## pristine α-Al2O3(0001), surface Al atom (bonded to 5 O; 1.6 Å below the adsorbate-free surface's top heavy atom; one of 2 alike) beside intact adsorbed WOCl4, adsorbed at an areal density of 0.73/nm²
r2SCAN+rVV10 results
remark: partly dissociated, with a bond stretched by over 18%; at best metastable, as a reacted form is lower; a bond of the surface opens
minimum Al–O bond length: 1.78 Å
longest Al–O bond: 1.87 Å